Calculated properties

DFT-LDA gives a sheet of Ta2TiPt2Se10 [Cm] (2 layers) a DOS near EF (about ±0.2 eV) of 0.335 states/eV per atom.
GGA-PBEsol gives a Pt_Au center (site 3 of 3) in Pd2Au5Zn [Pbam] (1/20 substitution) a DOS near EF (about ±0.4 eV) of 0.321 states/eV per atom.
GGA-PBEsol gives ZrSnS4 [Imma] an electron effective mass of 0.29 mₑ.
GGA-PBEsol predicts that the (110) surface plane of TiV2Cr [P4/mmm] (8.3-Å-thick slab) has a work function Φ of 4.60 eV.
MACE-MPA-0 (machine-learned potential) gives a neutral Va_Ti center (site 3 of 4) in Ti4Pt3NiGe4 [R3m] (36-atom supercell, elemental reference states) an E_form of 2.96 eV.
GGA-PBEsol gives the (100) surface plane of Mg5In2Ga [I4/mmm] (11.1-Å-thick slab) (remark: doubtful) a DOS near EF (about ±0.2 eV) of 0.459 states/eV per atom.
AM05 gives IrRuO4 [P21/c] a theoretical bandgap energy of 0.00 eV.
GGA-PBEsol gives the (001) surface plane of CsI4 [P21/c] (10.2-Å-thick slab) a specific surface energy of 0.07 J m⁻².
EAM (force field) gives Pt7Au2 [P-31m] a bulk modulus B of 199 GPa.
HSE predicts that the (11-20) surface plane of Ba2MgAu [R3m] (4.7-Å-thick slab) (remark: doubtful) has a DOS near EF (about ±0.2 eV) of 0.765 states/eV per atom.
r²SCAN predicts that the (110) surface plane of TaCoNiAl [F-43m] (4.2-Å-thick slab) has a mean distance to the closest neighbouring atom of 2.409 Å, a film thickness t from the outermost nuclear positions of 2.198 Å and a minimum nearest-neighbour distance of 2.363 Å.
HSE predicts that Pt5Sn [C2/m] has a DOS near EF (about ±0.2 eV) of 0.586 states/eV per atom.